According to HSE06-D3(BJ)//r2SCAN+rVV10, the reaction SiH3Cl → SiH3* + Cl* on amorphous HfO2 with 6.7 OH/nm² (lateral cell area: 1.19 nm²) (remark: not checked against measurements; one patch of a glass that a learned potential made; other bonds change too) has a reaction energy to the adsorbed products, relative to the separated reactants of -1.63 eV.